First-principles data

Task: estimate the r²SCAN, from the optical spectrum result for Mg3In (space group P63/mmc).
Answer: conduction-electron plasma energy 6.91 eV

Task: estimate the phonons alone in r²SCAN, at 300 K result for the Ca-Pd-Au compound Ca₂Pd₂Au (space group Immm).
Answer: electron mean free path λ at 300 K (r2SCAN) 19.0 nm

Task: estimate the r²SCAN result for Zr4CdC3 (space group R-3m).
Answer: density 6.79 g/cc, formation energy ΔE_cp relative to the most competing phases -9 meV atom⁻¹, cohesive energy 6.68 eV atom⁻¹ and density of states at the Fermi level 0.34 per eV per atom

Q: What does PBE give for the Zr-Re-Ga compound Zr₄ReGa₃ (space group I4/mcm)?
A: The transport spin polarization (negative if minority spins dominate) is 0.0 %.